Computed values

When ordered Y₂In₀.₅Ga₁.₅Se (space group Pm, no. 6) is calculated with r²SCAN, the enthalpy of formation is -1.27 eV atom⁻¹.
We ran rSCAN on La₂RuPd (space group P4/mmm, no. 123) (remark: doubtful: it includes the strain energy of another functional's geometry) and found that its enthalpy of formation is -0.50 eV atom⁻¹.
We ran LDA on Ga2Te2BrI (space group Cm) and found that its enthalpy of formation is -0.62 eV atom⁻¹.
When HfSe2 (space group P21/c) is calculated with rVV10 (remark: doubtful: it includes the strain energy of another functional's geometry), the enthalpy of formation is -1.14 eV atom⁻¹.
When M'-lutetium tantalate is calculated with LDA (remark: doubtful: it includes the strain energy of another functional's geometry), the enthalpy of formation is -3.60 eV atom⁻¹.
When K₂GaCl₅ (space group I4mm, no. 107) is calculated with r²SCAN, the enthalpy of formation is -1.80 eV atom⁻¹.
When LiNi₂Si (space group Fm-3m, no. 225) is calculated with r²SCAN, the enthalpy of formation is -0.48 eV atom⁻¹.
We ran LDA on ordered HgI₂Br₀.₅Cl₀.₅ (space group P1, no. 1) (remark: doubtful: it includes the strain energy of another functional's geometry) and found that its enthalpy of formation is -0.56 eV atom⁻¹.
When Zn5CdS4Te2 (space group Cm) is calculated with HSE, the enthalpy of formation is -0.78 eV atom⁻¹.
We ran OFR2 on ZrIrCu (space group Cmcm, no. 63) and found that its enthalpy of formation is -0.63 eV atom⁻¹.
We ran r2SCAN+rVV10 on In₅GaAs₂P₂Sb₂ (space group C2, no. 5) and found that its enthalpy of formation is -0.27 eV atom⁻¹.
When HfTiCN (space group Pmn2₁, no. 31) is calculated with GGA-PBEsol, the enthalpy of formation is -1.04 eV atom⁻¹.
When FeRh₃AlGa (space group I4/mmm, no. 139) is calculated with PET-OMat-S (machine-learned potential), the enthalpy of formation is -0.61 eV atom⁻¹.
When ScPdGa (space group P-6m2, no. 187) is calculated with r²SCAN, the enthalpy of formation is -0.86 eV atom⁻¹.
When Ba2Cd2Au4ZnAg (space group C222) is calculated with OFR2 (remark: doubtful: it includes the strain energy of another functional's geometry), the enthalpy of formation is -0.48 eV atom⁻¹.
When ordered Sr₀.₅Ca₀.₅O (space group P4/nmm, no. 129) (superlattice, 4/4 stacking) is calculated with GGA-PBEsol, the enthalpy of formation is -2.92 eV atom⁻¹.
We ran GAM on BeCd₃TeS₃ (space group R3m, no. 160) and found that its enthalpy of formation is -0.39 eV atom⁻¹.
When CdSiN₂ (space group R-3m, no. 166) is calculated with GGA-PBEsol, the enthalpy of formation is 0.41 eV atom⁻¹.
When HfAg₂In (space group F-43m, no. 216) is calculated with SCAN, the enthalpy of formation is 0.00 eV atom⁻¹.
We ran mBEEF on MgCd7S8 (space group P3m1) (remark: doubtful: it includes the strain energy of another functional's geometry) and found that its enthalpy of formation is -0.87 eV atom⁻¹.
When YGe2 (space group I4/mmm) is calculated with HSE, the enthalpy of formation is -0.43 eV atom⁻¹.
We ran r²SCAN on CaVNiAs₂ (space group I-4m2, no. 119) and found that its enthalpy of formation is -0.79 eV atom⁻¹.
When RuPtAgAl (space group F-43m, no. 216) is calculated with GGA-PBEsol, the enthalpy of formation is -0.15 eV atom⁻¹.
When ordered Zr₀.₅Ti₀.₅NiGe₂ (space group P4mm, no. 99) is calculated with GGA-PBEsol, the enthalpy of formation is -0.59 eV atom⁻¹.
We ran PET-OMat-S (machine-learned potential) on Sr₂CoAuN (space group P4/mmm, no. 123) and found that its enthalpy of formation is -0.62 eV atom⁻¹.
When CuPd₂In₃ (space group P-3m1, no. 164) is calculated with r2SCAN+rVV10, the enthalpy of formation is -0.37 eV atom⁻¹.
When Sr₂MgPbTe₄ (space group P2/m, no. 10) is calculated with GGA-PBEsol, the enthalpy of formation is -1.13 eV atom⁻¹.
When Os₂O₅ (space group C2/m, no. 12) is calculated with GGA-PBEsol, the enthalpy of formation is -0.93 eV atom⁻¹.
We ran RPA@PBEsol on FeIrSi2 (space group P4/mmm) (remark: doubtful: it includes the strain energy of another functional's geometry) and found that its enthalpy of formation is -0.26 eV atom⁻¹.
When Al₆P₃As₂Sb (space group Pmm2, no. 25) is calculated with LDA (remark: doubtful: it includes the strain energy of another functional's geometry), the enthalpy of formation is -0.46 eV atom⁻¹.
When ordered In₀.₄Al₀.₆N (space group I-4m2, no. 119) is calculated with TPSS (remark: doubtful: it includes the strain energy of another functional's geometry), the enthalpy of formation is -0.78 eV atom⁻¹.
We ran MS-PBEl on IrCo2GeSi2 (space group P4mm) and found that its enthalpy of formation is -0.26 eV atom⁻¹.